We ran PBEsol ΔSCF on r2SCAN+rVV10 geometries on a Cl atom (in Cl5Si2; bonded to Si; one of 4 alike) of reacted Si2Cl6 (split into Cl5FSi2 (with F from the slab, on Hf) and Cl (on Hf)) on a-HfO<sub>2</sub> (6.7 F/nm²) (surface coverage 0.84 nm⁻²) (remark: not checked against measurements; one small patch, and a learned potential made the glass; the surface is metastable, as it has a lower form; other products may be lower) and found that its Cl 2p3/2 core-electron binding energy shift (ΔCEBE) relative to Cl bound to Si in an isolated Si<sub>2</sub>Cl<sub>6</sub> molecule is -0.34 eV.
We ran r2SCAN ΔSCF on r2SCAN+rVV10 geometries on a Cl atom (in Cl3Ti; bonded to Ti, and to Si of the surface; one of 2 alike) of reacted TiCl4 (split into Cl3Ti (on Ge and Si) and Cl (on Si)) on clean Si<sub>0.5</sub>Ge<sub>0.5</sub>(100)-p(2×2) with buckled dimers (surface coverage 0.82 nm⁻²) (remark: not checked against measurements; one random arrangement of the alloy; other products may be lower) and found that its Cl 2p3/2 core-electron binding energy shift (ΔCEBE) relative to Cl bound to Ti in an isolated TiCl<sub>4</sub> molecule is -1.43 eV, its Cl 2p3/2 BE shift, initial-state part (reference: Cl bonded to Ti in gas-phase TiCl<sub>4</sub>) is 0.59 eV and its final-state contribution to the Cl 2p3/2 core-level shift relative to Cl bonded to Ti in gas-phase TiCl<sub>4</sub> is -2.02 eV.
When a Cl atom (bonded to Al; one of 2 alike) of intact adsorbed AlMeCl2 on (101) face of alpha-cristobalite SiO<sub>2</sub> with 2.4 O-bound trimethylsilyl groups and 2.4 OH groups per square nanometre (surface coverage 0.61 nm⁻²) is calculated with r2SCAN ΔSCF on r2SCAN+rVV10 geometries (remark: not checked against measurements; one of several forms of this termination), the core-level Cl 2p3/2 binding-energy shift (relative to Cl bonded to Al in gaseous AlMeCl2) is -2.25 eV, the initial-state part of the Cl 2p3/2 shift (relative to Cl bonded to Al in gaseous AlMeCl2) is -1.18 eV and the final-state (screening) part of the Cl 2p3/2 shift (relative to Cl bonded to Al in gaseous AlMeCl2) is -1.07 eV.
When a Cl atom (bonded to 3 Ir of the surface) of the adsorbed product of the step MoCl4* → MoCl3* + Cl* (earlier: MoCl5 dissociates at its bond to Cl) on Ir(111) (clean surface) (surface coverage 0.98 nm⁻²) is calculated with r2SCAN ΔSCF on r2SCAN+rVV10 geometries (remark: not checked against measurements; the product may have lower forms), the Cl 2p3/2 BE shift (after adding the work function of the surface without adsorbates, reference: Cl attached to H in HCl vapor) is -3.19 eV, the Cl 2p3/2 BE shift, initial-state part (adsorbate-free surface WF added, reference: Cl bonded to H in gas-phase HCl) is 1.63 eV and the electronic relaxation part of the work-function-corrected chlorine 2p3/2 XPS shift vs. Cl attached to H in HCl vapour (Φ of the adsorbate-free surface added) is -4.82 eV.
When a Cl atom (in Cl2P; bonded to P, and to Zr of the surface; one of 2 alike) of reacted PCl3 (split into Cl2P (on O and Zr) and Cl (on Zr)) on clean m-ZrO<sub>2</sub>(-111) (surface coverage 0.75 nm⁻²) is calculated with r2SCAN ΔSCF on r2SCAN+rVV10 geometries (remark: not checked against measurements; other products may be lower), the Cl 2p3/2 core-electron binding energy shift (ΔCEBE) relative to Cl bound to P in an isolated PCl<sub>3</sub> molecule is -1.70 eV, the Cl 2p3/2 BE shift, initial-state part (reference: Cl bonded to P in gas-phase PCl<sub>3</sub>) is -0.21 eV and the final-state contribution to the Cl 2p3/2 core-level shift relative to Cl bonded to P in gas-phase PCl<sub>3</sub> is -1.49 eV.
We ran HSE06 ΔSCF on r2SCAN+rVV10 geometries on a Cl atom (bonded to Si, and to Al of the surface; one of 2 alike) of intact adsorbed Si2Cl6 on clean AlN(10-10) slab (surface coverage 1.08 nm⁻²) (remark: not checked against measurements; at best metastable, as a reacted form is lower) and found that its Cl 2p3/2 core-electron binding energy shift (ΔCEBE) relative to Cl bound to Si in an isolated Si<sub>2</sub>Cl<sub>6</sub> molecule is -0.21 eV.
We ran PBEsol ΔSCF on r2SCAN+rVV10 geometries on a Cl atom (in Cl3OW; bonded to W, and to 2 Mo of the surface) of reacted WOCl4 (split into Cl3OW (on Mo) and Cl (on Mo)) on bare Mo(110) (coverage 0.89 per nm²) (remark: not checked against measurements; other products may be lower) and found that its Cl 2p3/2 BE shift (after adding the work function of the surface without adsorbates, reference: Cl attached to W in WOCl<sub>4</sub> vapor) is -1.47 eV.
When a Cl atom (bonded to B, and to Ge of the surface) of intact adsorbed BCl3 on clean Ge(100)-p(2×2) surface with asymmetric dimers (surface coverage 0.78 nm⁻²) is calculated with HSE06 ΔSCF on r2SCAN+rVV10 geometries (remark: not checked against measurements; partly dissociated, with a bond stretched by over 18%; at best metastable, as a reacted form is lower), the Cl 2p3/2 core-electron binding energy shift (ΔCEBE) relative to Cl bound to B in an isolated BCl<sub>3</sub> molecule is -3.38 eV.
When a Cl atom (bonded to Hf; one of 4 alike) of intact adsorbed HfCl4 on Si(111) slab with every first-layer Si terminated by a single OH (surface coverage 0.87 nm⁻²) is calculated with r2SCAN ΔSCF on r2SCAN+rVV10 geometries (remark: not checked against measurements; an idealized termination), the Cl 2p3/2 core-electron binding energy shift (ΔCEBE) relative to Cl bound to Hf in an isolated HfCl<sub>4</sub> molecule is -2.87 eV, the Cl 2p3/2 BE shift, initial-state part (reference: Cl bonded to Hf in gas-phase HfCl<sub>4</sub>) is -1.61 eV and the final-state contribution to the Cl 2p3/2 core-level shift relative to Cl bonded to Hf in gas-phase HfCl<sub>4</sub> is -1.26 eV.
When a Cl atom (bonded to 3 Pt of the surface) of the adsorbed product of the step TaCl5 → TaCl4* + Cl* on Pt(111) (clean surface) (surface coverage 0.94 nm⁻²) is calculated with r2SCAN ΔSCF on r2SCAN+rVV10 geometries (remark: not checked against measurements; the program warned about the relaxation's electronic state; the product may have lower forms), the ΔE<sub>B</sub>(Cl 2p3/2) + Φ(adsorbate-free surface), relative to the average over 5 Cl bonded to Ta in gaseous TaCl<sub>5</sub> is -1.80 eV, the initial-state part of the Cl 2p3/2 shift (relative to Cl bonded to Ta in gaseous TaCl5, a mean over 5 such atoms, after adding the adsorbate-free surface's work function) is 1.34 eV and the final-state (screening) part of the Cl 2p3/2 shift (relative to Cl bonded to Ta in gaseous TaCl5, a mean over 5 such atoms, after adding the adsorbate-free surface's work function) is -3.14 eV.